Calculated properties

r2SCAN+SOC predicts that MoTa2 (P-3m1) has a density of states within about 0.4 eV of the Fermi energy of 0.956 states/eV per atom. DFT-PBEsol predicts that La6PtZn5 (Cmmm) has a density of states within about 0.4 eV of the Fermi energy of 0.857 states/eV per atom, a polycrystalline shear modulus in the Voigt-Reuss-Hill approximation of 22.98 GPa, an aggregate Young's modulus Y (VRH) of 60.98 GPa, a Poisson's ratio (Hill) of 0.327, a polycrystalline longitudinal elastic wave velocity v_l of 3.442 km/s and a polycrystalline transverse sound velocity of 1.745 km/s. vdW-DF3-opt1 gives W3Ta2 (R-3m) a density of states within about 0.4 eV of the Fermi energy of 0.473 states/eV per atom. DFT (r2SCAN) predicts that the Mn_Cr defect in Al2CuCr (P4/mmm) (substituted fraction x = 1/8) has a density of states within about 0.4 eV of the Fermi energy of 0.448 states/eV per atom, a spin polarisation near the Fermi level of 11.39 % and a highest spin magnetic moment among all atomic sites of 3.179 Bohr magnetons. hybrid DFT (HSE06) gives the neutral C_i defect in NiZr4Ge (I422) (supercell of 24 atoms) a density of states within about 0.4 eV of the Fermi energy of 0.743 states/eV per atom. DFT-PBEsol predicts that Cu4Rh (I4/m) has a density of states within about 0.4 eV of the Fermi energy of 0.660 states/eV per atom. hybrid DFT (HSE06) gives the neutral V_Sn defect in BiSnIn (P3m1) (supercell of 27 atoms) a density of states within about 0.4 eV of the Fermi energy of 0.462 states/eV per atom. r2SCAN+SOC gives the neutral V_Ge defect (4-fold site) in Ni4La2MgGe3 (P-4m2) (supercell of 30 atoms) a density of states within about 0.4 eV of the Fermi energy of 0.740 states/eV per atom. r2SCAN+rVV10 predicts that Rh2CoRu5Ni4 (Cm) has a density of states within about 0.4 eV of the Fermi energy of 1.190 states/eV per atom, a spin polarisation near the Fermi level of -7.13 % and a highest spin magnetic moment among all atomic sites of 1.982 Bohr magnetons. DFT (LDA) predicts that Sb substituting for Co in Co3Si (P63/mmc) (1 in 18) has a density of states within about 0.4 eV of the Fermi energy of 1.297 states/eV per atom. rMS-RPBEl gives the neutral Ag_Hf defect in AgPt6Hf (P4/mmm) (supercell of 32 atoms) a density of states within about 0.4 eV of the Fermi energy of 0.834 states/eV per atom. DFT (LDA) gives the neutral Al_Co defect (6-fold site) in Al5Co2 (P6_3/mmc) (supercell of 28 atoms) a density of states within about 0.4 eV of the Fermi energy of 0.330 states/eV per atom.